formula; system; theory; remark; Q − Q_self for the vacancy hop, with Ru as the self-diffusing atom (barrier difference less binding) [eV]
Ru-site Hf in amorphous Ru₅₀Ta₅₀; averaged over sites; DFT (r2SCAN); "this method missed its lab check; a learned potential made the glass; only 1 site gave a value; sites were chosen for an easy hop of the host's atom"; -0.92
Ru-site Pt in amorphous Ru₇₀Ta₃₀; averaged over sites; RPBE on r2SCAN geometries; "the same calculation in r2SCAN missed its lab check; a learned potential made the glass; sites were chosen for an easy hop of the host's atom"; -0.31